{"compound": "RbLiZnSe2", "space_group": "I-4m2", "method": "r²SCAN", "a-axis length [angstrom]": 4.148, "unit-cell parameter c [angstrom]": 14.16, "theoretical density [g/cc]": 4.303, "average nearest-neighbour interatomic distance [angstrom]": 2.737, "mean bond length at the Zn site for 4-fold coordination [angstrom]": 2.518}
{"compound": "Tl2CdGeS4", "space_group": "I-42m", "method": "r²SCAN", "a-axis length [angstrom]": 7.835, "unit-cell parameter c [angstrom]": 6.573, "theoretical density [g/cc]": 5.943, "average nearest-neighbour interatomic distance [angstrom]": 2.537}
{"compound": "Rb2ZrCl2I4", "space_group": "C2/m", "system": "(001)-plane biaxial strain: +1%", "method": "HSE", "a-axis length [angstrom]": 13.33, "unit cell dimension b [angstrom]": 8.357, "unit-cell parameter c [angstrom]": 6.756, "theoretical density [g/cc]": 3.777, "average nearest-neighbour interatomic distance [angstrom]": 2.878, "shortest Zr–neighbor distance in the first coordination shell [angstrom]": 2.438}
{"compound": "ZrPtGa", "space_group": "P63/mmc", "method": "r²SCAN", "a-axis length [angstrom]": 4.451, "unit-cell parameter c [angstrom]": 6.004, "theoretical density [g/cc]": 11.48, "average nearest-neighbour interatomic distance [angstrom]": 2.705}